crystal	space group	theory	volume [Å³ per atom]
tetragonal Li₂HoSi₂	I4/mmm, no. 139	r²SCAN	18
monoclinic SiH₂Se	Cm, no. 8	r2SCAN+D4	19
orthorhombic LaAgSe₂	Amm2, no. 38	HSEsol	25
triclinic KMnH₂F₆	P1̄, no. 2	r2SCAN+rVV10	12